DFT results

* Hg2ZnTe3 (#9): HSE06 volume 33.0 Å³/atom
* La2CoPdGe2N2 (#115): PBEsol volume 16.3 Å³/atom
* Fe5GaSn2 (#65): PBEsol volume 13.5 Å³/atom
* Zr2Ta2WC5 (C2/m): r2SCAN volume 11.6 Å³/atom
* Cu2Au7 (P-31m): PET-OMAD-S (machine-learned potential) volume 15.9 Å³/atom
* YTiCu3Pd3 (Pm): HSE12s volume 15.5 Å³/atom
* Ga2Te2S3 (#12): BEEF-vdW volume 29.1 Å³/atom
* Zr3GeSi (#65): r2SCAN volume 19.1 Å³/atom
* YSc2Ni3 (#123): PBEsol volume 16.3 Å³/atom
* ordered Cd0.6Zn0.4Se0.2Te0.8 (#44): PET-MAD-S 1.6 (machine-learned potential) volume 31.1 Å³/atom
* Ni3Sn2In (Cmcm): PBEsol volume 16.8 Å³/atom
* Ni4Al (#87): EAM (force field) volume 11.0 Å³/atom
* ZrSn2Se6 (P-31c): rev-vdW-DF2 volume 26.3 Å³/atom
* Ti4VBi2 (#140): PBEsol volume 19.7 Å³/atom
* Ni10Au2In3Co (Pmmm): PET-OMat-S (machine-learned potential) volume 13.4 Å³/atom
* SrPbPt2F12 (#166): r2SCAN volume 13.4 Å³/atom